Computed values

formula; theory; remark; electron mean free path λ along a at 295 K, from the ρλ product and the phonon-limited resistivity [nm]; b-axis electron mean free path at 295 K, ρλ/ρ_ph [nm]; electron mean free path λ along c at 295 K, from the ρλ product and the phonon-limited resistivity [nm]; current-weighted average electronic mean free path in the a direction at 295 K [nm]; electron mean free path along [010], weighted by contribution to the current, at 295 K [nm]; c-axis electron mean free path at 295 K (current-weighted average) [nm]
B19 WIr; r2SCAN + Boltzmann transport; this method missed its lab check; 5.89; 5.93; 8.02; 7.34; 7.13; 8.99